Simulation summary

With r2SCAN+rVV10, we obtain for MgBi in C2/m a bismuth 6s density of states at the Fermi energy per eV per bismuth atom of 0.016 and a bismuth 6p density of states at the Fermi energy per eV per bismuth atom of 0.47. With r²SCAN, we obtain for LaZnTl in P63/mmc a lanthanum 5d density of states at the Fermi energy per eV per lanthanum atom of 0.59, a lanthanum 4f density of states at the Fermi energy per eV per lanthanum atom of 0.046, a zinc 3d density of states at the Fermi energy per eV per zinc atom of 0.007, a thallium 6s density of states at the Fermi energy per eV per thallium atom of 0.008 and a thallium 6p density of states at the Fermi energy per eV per thallium atom of 0.20. With r²SCAN, we obtain for Pd31Si12 in P321 a palladium 4d density of states at the Fermi energy per eV per palladium atom of 0.28 and a silicon 3p density of states at the Fermi energy per eV per silicon atom of 0.43. With r2SCAN+rVV10, we obtain for NaRe2O2Cl6 in Immm a rhenium 5d density of states at the Fermi energy per eV per rhenium atom of 0.74, an oxygen 2p density of states at the Fermi energy per eV per oxygen atom of 0.18 and a chlorine 3p density of states at the Fermi energy per eV per chlorine atom of 0.052. With r²SCAN, we obtain for ScTiSnC in P-3m1 a scandium 3d density of states at the Fermi energy per eV per scandium atom of 0.87, a titanium 3d density of states at the Fermi energy per eV per titanium atom of 0.84, a tin 5s density of states at the Fermi energy per eV per tin atom of 0.029, a tin 5p density of states at the Fermi energy per eV per tin atom of 0.25 and a carbon 2p density of states at the Fermi energy per eV per carbon atom of 0.036. Calculations on BaSr2LaRh in P4/mmm with r²SCAN yield a barium 5d density of states at the Fermi energy per eV per barium atom of 0.90, a strontium 4d density of states at the Fermi energy per eV per strontium atom of 0.46, a lanthanum 5d density of states at the Fermi energy per eV per lanthanum atom of 1.15, a lanthanum 4f density of states at the Fermi energy per eV per lanthanum atom of 0.067 and a rhodium 4d density of states at the Fermi energy per eV per rhodium atom of 0.13. With r²SCAN, we obtain for FeIrZn in Imm2 an iron 3d density of states at the Fermi energy per eV per iron atom of 0.94, an iridium 5d density of states at the Fermi energy per eV per iridium atom of 0.46 and a zinc 3d density of states at the Fermi energy per eV per zinc atom of 0.019. Calculations on Pt4Au2Si7 in C2/m with r²SCAN yield a platinum 5d density of states at the Fermi energy per eV per platinum atom of 0.089, a gold 5d density of states at the Fermi energy per eV per gold atom of 0.051 and a silicon 3p density of states at the Fermi energy per eV per silicon atom of 0.14. Calculations on TaGe2 in P4/nmm with r²SCAN yield a tantalum 5d density of states at the Fermi energy per eV per tantalum atom of 0.69, a germanium 4s density of states at the Fermi energy per eV per germanium atom of 0.011 and a germanium 4p density of states at the Fermi energy per eV per germanium atom of 0.14. With r²SCAN, we obtain for SrLaY2Fe in P4/mmm a strontium 4d density of states at the Fermi energy per eV per strontium atom of 0.65, a lanthanum 5d density of states at the Fermi energy per eV per lanthanum atom of 0.92, a lanthanum 4f density of states at the Fermi energy per eV per lanthanum atom of 0.10, an yttrium 4d density of states at the Fermi energy per eV per yttrium atom of 0.61 and an iron 3d density of states at the Fermi energy per eV per iron atom of 0.48. Calculations on Sc8Ru2Sn in Imm2 with r²SCAN yield a scandium 3d density of states at the Fermi energy per eV per scandium atom of 0.55, a ruthenium 4d density of states at the Fermi energy per eV per ruthenium atom of 0.16, a tin 5s density of states at the Fermi energy per eV per tin atom of 0.015 and a tin 5p density of states at the Fermi energy per eV per tin atom of 0.11. With r²SCAN, we obtain for ordered Ag2Te0.5S0.5 in C2/c a silver 4d density of states at the Fermi energy per eV per silver atom of 0.003, a tellurium 5s density of states at the Fermi energy per eV per tellurium atom of 0.001, a tellurium 5p density of states at the Fermi energy per eV per tellurium atom of 0.020 and a sulfur 3p density of states at the Fermi energy per eV per sulfur atom of 0.013. With r²SCAN, we obtain for Cu5SiSb in P4/mmm a copper 3d density of states at the Fermi energy per eV per copper atom of 0.089, a silicon 3p density of states at the Fermi energy per eV per silicon atom of 0.43, an antimony 5s density of states at the Fermi energy per eV per antimony atom of 0.045 and an antimony 5p density of states at the Fermi energy per eV per antimony atom of 0.34. Calculations on Bi2MgRhO6 in P21/c with r²SCAN yield a bismuth 6s density of states at the Fermi energy per eV per bismuth atom of 0.050, a bismuth 6p density of states at the Fermi energy per eV per bismuth atom of 0.039, a rhodium 4d density of states at the Fermi energy per eV per rhodium atom of 0.99 and an oxygen 2p density of states at the Fermi energy per eV per oxygen atom of 0.18. Calculations on La3Mg3IrIn2 in P-62m with r²SCAN yield a lanthanum 5d density of states at the Fermi energy per eV per lanthanum atom of 1.60, a lanthanum 4f density of states at the Fermi energy per eV per lanthanum atom of 0.095, an iridium 5d density of states at the Fermi energy per eV per iridium atom of 0.33, an indium 5s density of states at the Fermi energy per eV per indium atom of 0.023 and an indium 5p density of states at the Fermi energy per eV per indium atom of 1.25. With r²SCAN, we obtain for Zr2SiP3 in P-4m2 a zirconium 4d density of states at the Fermi energy per eV per zirconium atom of 0.28, a silicon 3p density of states at the Fermi energy per eV per silicon atom of 0.16 and a phosphorus 3p density of states at the Fermi energy per eV per phosphorus atom of 0.23. With r²SCAN, we obtain for Ca2Cu7Al in P-4m2 a calcium 3d density of states at the Fermi energy per eV per calcium atom of 0.36, a copper 3d density of states at the Fermi energy per eV per copper atom of 0.10 and an aluminum 3p density of states at the Fermi energy per eV per aluminum atom of 0.72. Calculations on Y2Pd3ZnGa4 in P-4m2 with r²SCAN yield an yttrium 4d density of states at the Fermi energy per eV per yttrium atom of 0.89, a palladium 4d density of states at the Fermi energy per eV per palladium atom of 0.26, a zinc 3d density of states at the Fermi energy per eV per zinc atom of 0.017, a gallium 4s density of states at the Fermi energy per eV per gallium atom of 0.041 and a gallium 4p density of states at the Fermi energy per eV per gallium atom of 0.59. With r²SCAN, we obtain for YAg6F12 in R-3 a silver 4d density of states at the Fermi energy per eV per silver atom of 0.60, an yttrium 4d density of states at the Fermi energy per eV per yttrium atom of 0.016 and a fluorine 2p density of states at the Fermi energy per eV per fluorine atom of 0.13. Calculations on Pd2NiAl in Fm-3m with r²SCAN yield a palladium 4d density of states at the Fermi energy per eV per palladium atom of 0.31, a nickel 3d density of states at the Fermi energy per eV per nickel atom of 1.06 and an aluminum 3p density of states at the Fermi energy per eV per aluminum atom of 0.38. With r²SCAN, we obtain for CaPt2Zn3 in Cmcm a calcium 3d density of states at the Fermi energy per eV per calcium atom of 0.34, a platinum 5d density of states at the Fermi energy per eV per platinum atom of 0.15 and a zinc 3d density of states at the Fermi energy per eV per zinc atom of 0.008. With r²SCAN, we obtain for FeGeAsO in Pmc21 an iron 3d density of states at the Fermi energy per eV per iron atom of 0.069, a germanium 4s density of states at the Fermi energy per eV per germanium atom of 0.013, a germanium 4p density of states at the Fermi energy per eV per germanium atom of 0.026, an arsenic 4s density of states at the Fermi energy per eV per arsenic atom of 0.001, an arsenic 4p density of states at the Fermi energy per eV per arsenic atom of 0.034 and an oxygen 2p density of states at the Fermi energy per eV per oxygen atom of 0.015. Calculations on FeCo2Pd6 in C2/m with r²SCAN yield an iron 3d density of states at the Fermi energy per eV per iron atom of 0.44, a cobalt 3d density of states at the Fermi energy per eV per cobalt atom of 0.79 and a palladium 4d density of states at the Fermi energy per eV per palladium atom of 0.44. With r²SCAN, we obtain for Zr6IrZn in R-3 a zirconium 4d density of states at the Fermi energy per eV per zirconium atom of 1.16, an iridium 5d density of states at the Fermi energy per eV per iridium atom of 0.38 and a zinc 3d density of states at the Fermi energy per eV per zinc atom of 0.027. Calculations on Y5ScIn4 in P4/mmm with r²SCAN yield an yttrium 4d density of states at the Fermi energy per eV per yttrium atom of 0.60, a scandium 3d density of states at the Fermi energy per eV per scandium atom of 0.72, an indium 5s density of states at the Fermi energy per eV per indium atom of 0.030 and an indium 5p density of states at the Fermi energy per eV per indium atom of 0.20. Calculations on Sc5IrAu2 in Pbam with r²SCAN yield a scandium 3d density of states at the Fermi energy per eV per scandium atom of 0.85, an iridium 5d density of states at the Fermi energy per eV per iridium atom of 0.11 and a gold 5d density of states at the Fermi energy per eV per gold atom of 0.085. With r²SCAN, we obtain for CaYPdCu in Amm2 a calcium 3d density of states at the Fermi energy per eV per calcium atom of 0.46, an yttrium 4d density of states at the Fermi energy per eV per yttrium atom of 1.04, a palladium 4d density of states at the Fermi energy per eV per palladium atom of 0.11 and a copper 3d density of states at the Fermi energy per eV per copper atom of 0.062. Calculations on B2 zirconium cobalt in Pm-3m with r²SCAN yield a zirconium 4d density of states at the Fermi energy per eV per zirconium atom of 0.65 and a cobalt 3d density of states at the Fermi energy per eV per cobalt atom of 0.19. Calculations on Ca5Mg19Si12 in P-62m with r²SCAN yield a calcium 3d density of states at the Fermi energy per eV per calcium atom of 0.078 and a silicon 3p density of states at the Fermi energy per eV per silicon atom of 0.17. With r²SCAN, we obtain for Ni2PtAl3 in P-3m1 a nickel 3d density of states at the Fermi energy per eV per nickel atom of 0.49, a platinum 5d density of states at the Fermi energy per eV per platinum atom of 0.24 and an aluminum 3p density of states at the Fermi energy per eV per aluminum atom of 0.23. Calculations on Ca3Rh2P3 in Cmcm with r²SCAN yield a calcium 3d density of states at the Fermi energy per eV per calcium atom of 0.18, a rhodium 4d density of states at the Fermi energy per eV per rhodium atom of 0.57 and a phosphorus 3p density of states at the Fermi energy per eV per phosphorus atom of 0.28. With r²SCAN, we obtain for Ti5Pt6Al in Cmmm a titanium 3d density of states at the Fermi energy per eV per titanium atom of 0.87, a platinum 5d density of states at the Fermi energy per eV per platinum atom of 0.23 and an aluminum 3p density of states at the Fermi energy per eV per aluminum atom of 0.15.